DFT results

crystal & space group & system & method & remark & result \\
\hline
CdRhNiTl & F-43m & - & hybrid DFT (HSE06) & - & lowest optical phonon at the zone centre (negative if imaginary) 111.4 cm⁻¹ \\
Cs$_2$AgF$_3$ & No. 71 & - & DFT (r2SCAN) & - & energy of formation -2.2 eV/atom \\
Rb$_2$Li$_2$TeSe & No. 74 & [001] axis strained uniaxially by +1% & PET-OMat-S (machine-learned potential) & - & volume 30 Å³/atom \\
ZnCo2Ga & Fm-3m & - & N12 & - & lowest optical phonon at the zone centre (negative if imaginary) 225.1 cm⁻¹ \\
BaCuSn & P-6m2 & - & MS2 & doubtful: it includes the strain energy of another functional's geometry & energy of formation -0.4 eV/atom \\
HfGe2TiO8 & Cmmm & - & PET-OMAD-S (machine-learned potential) & - & bulk modulus 220 GPa \\
MgSrNF & No. 160 & - & DFT-PBEsol & - & volume 18 Å³/atom \\
AlB$_4$N$_5$ & No. 82 & - & DFT (r2SCAN) & - & mean electron mass 0.40 m_e \\